| Crystal | Space group | Method | avg. Bader charge (Ca) [e] | avg. Bader charge (Zn) [e] | avg. Bader charge (Ge) [e] |
|---|---|---|---|---|---|
| CaZnGe$_2$ | P2$_1$/m, monoclinic | r2SCAN | 1.40 | -0.03 | -0.69 |